Simulation summary

In₅NP₂As₂ (space group No. 160), at 4 GPa by r2SCAN meta-GGA → change in volume -5.064 %
Na₂LaBiTeS₃ (space group No. 6), [001] axis strained uniaxially by -0.5% by GW (G0W0 from r²SCAN) → calculated smallest direct gap 2.945 eV
ordered Cs₀.₂₅Rb₀.₇₅Br₀.₇₅I₀.₂₅ (space group No. 38) by r²SCAN+D3(BJ)-ATM → mean electron mass 0.38 electron masses
ordered Rb₃Au₂Br₀.₅Cl₀.₅ (space group No. 139) by r2SCAN meta-GGA → mean electron mass 0.35 electron masses
PbMnF₆ (space group No. 148) by HSE06 hybrid DFT → largest spin moment on one atom 2.672 μB
SrAlInSnO6 (space group R3), -2% biaxial strain in the (11-20) plane by RS-DDH → calculated smallest direct gap 5.894 eV
Nb₂CdC (space group No. 194) by HSE06 hybrid DFT → volume 15.6 Å³ per atom
LaMoO₄ (space group No. 15) by DFT (PBEsol) → volume 13.3 Å³ per atom
MnCo2Al (space group Fm-3m), +1.6% biaxial strain in the (001) plane, other dimensions held by r2SCAN meta-GGA → lowest optical phonon at the zone centre (negative if imaginary) 227.1 cm⁻¹
double perovskite strontium aluminum niobate by LDA (VWN) → calculated band gap 3.08 eV
Hg2Zn4TeSSe4 (space group C2), +3.6% shear strain between [100] and [010] by PET-MAD-S 1.6 (machine-learned potential) → lowest optical phonon at the zone centre (negative if imaginary) 23.13 cm⁻¹
Ti₄WCo₃ (space group No. 123) by HSEsol (remark: without LO-TO splitting) → top optical phonon 336 cm⁻¹
ordered ZrS₁.₅Se₀.₅ (space group No. 6) by vdW-DF3-opt1 → shear modulus (Hill average) 25.29 GPa, Young's modulus (Hill average) 61.65 GPa, Poisson's ratio (Hill average) 0.219
Y₃Sc₂InN₆ (space group No. 12), [010] axis strained uniaxially by +2.4% by DFT (PBEsol) → energy relative to the unstrained cell 6.192 meV/atom, uniaxial stress, positive in tension 6.093 GPa
Rb2LuGaCl6 (space group R-3) by TM (remark: doubtful) → hole mass (harmonic mean over directions) 0.863 m_e
TaMo₃ (space group No. 225) by MS0 → density of states within about 0.2 eV of the Fermi level 0.494 states/eV per atom, mean Fermi velocity 7.088 10⁵ m/s